Crystal  Space group  System  Functional  Calculated band gap [eV]
Ca5SSe4  Immm  -  HSE06 hybrid DFT  3.1
Ag2ZnSnTe4  I-4  +0.75% biaxial strain in the (001) plane  GW (G₀W₀@HSE06)  1.0
La₄O₄STe  Cmmm, orthorhombic  (100) in-plane biaxial strain of +0.8%  B3PW91  3.7
SnGe2  Imm2  -  vdW-DF3-opt1  0.0